Simulation summary

[DFT (r2SCAN)] cubic YLiCs2I6 (space group #225), -1% axial strain in the [110] direction: strain-induced change in total energy = 0.320 meV atom⁻¹, σ_uniaxial (tensile > 0) = -0.231 GPa
[DFT (PBEsol)] cubic AuSbAs (space group #198), under 4 GPa pressure: electronic density of states near the Fermi level (within about 0.4 eV) = 0.379 states/eV per atom